Computed values

- Ga$_{0.5}$Al$_{0.5}$N/Ga$_{0.75}$Al$_{0.25}$N interface, (0001) orientation, at the in-plane lattice constant of AlN: HSE06 + SOC conduction-band edge of the second layer above that of the first layer -0.312 eV, calculated E$_{g}$(first layer) 4.367 eV, calculated E$_{g}$(second layer) 3.856 eV